{"compound": "In4GaPAs4", "space_group": "Imm2", "method": "GGA-PBEsol", "Debye temperature (elastic) [K]": 260.1}
{"compound": "CsLiOsO4", "space_group": "I-4", "method": "r2SCAN+D3(BJ)", "calculated Eg^dir [eV]": 1.250}
{"compound": "Ba2AuP", "space_group": "Fm-3m", "system": "+0.75% biaxial strain in the (111) plane", "method": "r²SCAN", "V/N [Å³/atom]": 30.9}
{"compound": "ordered Sn0.25Si0.75", "space_group": "P-3m1", "method": "M11", "remark": "doubtful", "calculated Eg^dir [eV]": 4.620}
{"compound": "CdSnSiO5", "space_group": "C2/c", "system": "-2.4% uniaxial strain along [001]", "method": "AK13", "calculated Eg^dir [eV]": 3.893}
{"compound": "Sc2SeP", "space_group": "P63/mmc", "method": "r²SCAN", "average DOS within approximately ±0.2 eV of the Fermi level [states/eV per atom]": 0.460}
{"compound": "InAl2AsPSb", "space_group": "C2", "method": "r²SCAN", "highest zone-center phonon frequency of the computed cell [cm-1]": 386.8, "excess enthalpy over a mechanical mixture of Imm2 InAl2P2Sb and Imm2 InAl2As2Sb [meV per atom]": 0.382}
{"compound": "ordered In0.25Al0.75N", "space_group": "Amm2", "system": "-1.6% uniaxial strain along [100]", "method": "HSE06", "calculated E_gap [eV]": 3.12}
{"compound": "Ta4Nb3", "space_group": "P6/mmm", "system": "-1.2% biaxial strain in the (0001) plane", "method": "HSE06", "calculated E_gap [eV]": 0.00}
{"compound": "Cd2Hg3Te5", "space_group": "R3m", "method": "GGA-PBEsol", "remark": "without LO-TO splitting", "top zone-centre optical mode [cm-1]": 152}
{"compound": "Zr4Al5B3", "space_group": "P-6m2", "method": "PET-OMAD-S (machine-learned potential)", "Voigt–Reuss–Hill shear modulus [GPa]": 82.89, "Young's modulus (Voigt–Reuss–Hill average) [GPa]": 205.3, "highest zone-center phonon frequency of the computed cell [cm-1]": 620.7, "Poisson's ratio (Voigt–Reuss–Hill average)": 0.238, "aggregate compressional wave velocity VP [km s⁻¹]": 6.997, "shear sound speed (polycrystalline) [km s⁻¹]": 4.101}
{"compound": "FeRhSi2", "space_group": "P4/mmm", "method": "SCAN", "average DOS within approximately ±0.2 eV of the Fermi level [states/eV per atom]": 0.391, "average vF [10⁵ m/s]": 4.523, "spin polarization near the Fermi level [%]": 56.37, "largest local spin magnetic moment μ_spin [μ_B]": 1.272}